First-principles data

| Crystal | Space group | Case | Functional | Remark | Result |
|---|---|---|---|---|---|
| Ca6PdAu5 | C2/m, no. 12 | substitutional Sr on the Ca site (Sr_Ca) (next to 6 Au and 2 Pd), 1 out of 18 | HSE06 hybrid DFT | doubtful: it includes the strain energy of another functional's geometry | substitutional energy 0.22 eV |
| YNiAl3 | Pnma, no. 62 | - | DFT (PBEsol) | - | volume per atom 17.1 Å3/atom |
| Ni2Ge | P-62m | neutral Ge vacancy (site 1 of 2), 27-atom cell, Ge-rich | SCAN+rVV10 | doubtful: it includes the strain energy of another functional's geometry | defect formation enthalpy ΔHf 3.11 eV |
| Nb2MoO8 | P1, no. 1 | substitutional Sn on the Nb site (Sn_Nb) (site 2 of 2), 1 out of 6 | RS-DDH | doubtful | net magnetic moment of the simulation cell (spin only) 0.500 μB; maximum local spin moment 0.272 μB |